Simulation summary

crystal & symmetry & system & functional & remark & zero phonon line (hole capture at charge +1) [eV] & relaxation energy (hole capture at charge +1) [eV] & mean phonon energy (hole capture at charge +1) [meV] & lower bound on the Huang Rhys factor (hole capture at charge +1) & classical barrier to nonradiative capture (hole capture at charge +1) [eV] & emission peak if radiative (hole capture at charge +1) [eV] \\
\hline
tetragonal zircon bismuth vanadate & I4$_{1}$/amd, no. 141 & vacant O site & r²SCAN with HSE06 band edges & further charges may be stable & 2.68 & 1.10 & 67 & 16.5 & 0.57 & 1.58 \\